Calculated properties

CaZnAl (space group Imm2) by r2SCAN meta-GGA => shear modulus 39.8 GPa, Young's modulus 95.3 GPa, Poisson ratio 0.20, density 3.40 g/cm³, hydrostatic bulk modulus 52.4 GPa, universal anisotropy index 0.23
Ca₃LaV₄O₁₂ (space group Pm) by r2SCAN+U => shear modulus 101 GPa, Young's modulus 258 GPa, Poisson ratio 0.27, density 4.90 g/cm³, hydrostatic bulk modulus 191 GPa, universal anisotropy index 0.06
NiCuZn5 (space group P4/mmm) by r2SCAN meta-GGA => shear modulus 28.1 GPa, Young's modulus 77.7 GPa, Poisson ratio 0.38, density 7.73 g/cm³, hydrostatic bulk modulus 111 GPa, universal anisotropy index 6.8
Ca₂In₃ (space group Fdd2) by r2SCAN meta-GGA => shear modulus 24.4 GPa, Young's modulus 60.9 GPa, Poisson ratio 0.25, density 4.98 g/cm³, hydrostatic bulk modulus 40.1 GPa, universal anisotropy index 0.35